According to r²SCAN+rVV10, (cyclopentadienyl)trimethoxohafnium adsorbed on methylated a-SiO2 slab modeling SiOCH, bearing 2.8 Si-CH3 groups and 1.4 OH groups per nm² (surface cell area 1.45 nm²) (remark: not checked against measurements; one patch of a glass that a learned potential made; the slab may have a lower form) has a molecular adsorption energy (negative if bound) of -1.13 eV. According to r²SCAN+rVV10, Hf(NO3)4 adsorbed on a full inhibitor layer of acetylacetone (enol) (bound by Hacac → C5H7O2* + ½ H2; 2.7 per nm²) on bare W(110) (1.48 nm² cell) (remark: not checked against measurements) has a molecular adsorption energy (negative if bound) of -0.83 eV. At the r²SCAN+rVV10 level, tricarbonyl(trimethylenemethane)ruthenium adsorbed on a full inhibitor layer of butylamine (bound by BuNH2 → C4H11N*; 1.7 per nm²) on amorphous Si3N4 with 4.3 NH2 and 4.3 NH per nm² (1.16 nm² cell) (remark: not checked against measurements; one patch of a glass that a learned potential made; the reference layer relaxed to a lower form; the slab has a lower form) shows a molecular adsorption energy (negative if bound) of -0.78 eV. At the rev-vdW-DF2//r²SCAN+rVV10 level, RuO4 adsorbed on a full inhibitor layer of iodoethane (bound by EtI → C2H4* + I* + ½ H2; 2.5 per nm²) on clean Ru(0001) (surface cell area 1.57 nm²) (remark: not checked against measurements; its electronic state is in doubt; the inhibitors move aside, over an unknown barrier) shows a molecular adsorption energy (negative if bound) of -2.93 eV.